Formula  Symmetry  Method  Remark  Highest optical phonon frequency at Γ [cm-1]
NaAuCdS2  P3m1  PBEsol  without LO-TO splitting  236
MgHgSe2  P-4m2  PBEsol  without LO-TO splitting  278
W₃Te₄  P6₃/m, #176  PBEsol  without LO-TO splitting  205
Ir₃In₂Al  P4/mmm, #123  HSE06  without LO-TO splitting  365